DFT results

Crystal	Case	Method	Remark	Result
non-crystalline SiO2 with 4.1 surface OH per nm²	reaction O-H* + Si(nPr)Cl3 → O-SiCl3* + C3H8 (first ligand exchange), 1.45 nm² cell	rev-vdW-DF2//r2SCAN+rVV10	r2SCAN+rVV10 missed its lab check on barriers; one patch of a glass that a learned potential made	activation barrier (from the adsorbed state) 2.06 eV; transition-state energy (relative to the separated reactants) 1.31 eV; reverse barrier (from the adsorbed products) 2.89 eV; overall barrier (largest rise from any state to a later one, desorption included) 2.06 eV
H-terminated Si(111) (one H per surface Si atom)	etch step (*Si)SiHCl2 + HF(g) + H2O(g) → *SiH + H2O(g) + SiHCl2F(g) (HF breaking the last Si-Si back bond, with H2O as the proton's relay), 1.15 nm² cell	r2SCAN+rVV10	this method missed its lab check on barriers; a lower path may exist	activation barrier (from the adsorbed state) 1.92 eV; transition-state energy (relative to the separated reactants) 1.09 eV; reverse barrier (from the adsorbed products) 2.70 eV